First-principles data

| Compound | Case | Method | Remark | Impurity segregation energy from substitutional solution in bulk copper, energetically most favourable site (negative if bound) [eV] |
|---|---|---|---|---|
| P segregated at the Σ9 (114)[1-10] symmetric tilt grain boundary in fcc Cu | one segregated atom for every 1.08 nm² of boundary | DFT-r2SCAN | this method missed its lab check | -0.38 |